Computed values

W2SSe3 (No. 156) by PBE+D3(BJ) -> lattice constant a 3.245 Å, lattice constant c 12.61 Å, density 9.188 g/cm³, mean distance to the nearest neighbour 2.493 Å
Mg6S5Se (P3m1), -1% biaxial strain in the (10-10) plane by GGA-PBEsol -> electron effective mass 0.24 electron masses